| crystal | symmetry | system | functional | remark | result |
|---|---|---|---|---|---|
| GaAl7N8 | Cm | interstitial Au, an ordered alloy | DD-RSH-CAM | this charge state isn't settled | shortest Au–N separation, defect charge +3 2.17 angstrom; shortest Au–N separation, defect charge +2 1.91 angstrom |
| wurtzite InN | P63mc | Au on In's site | DD-RSH-CAM | - | shortest Au–N separation, defect charge +2 2.04 angstrom; Au displacement from the ideal lattice site, charge state +2 0.95 angstrom |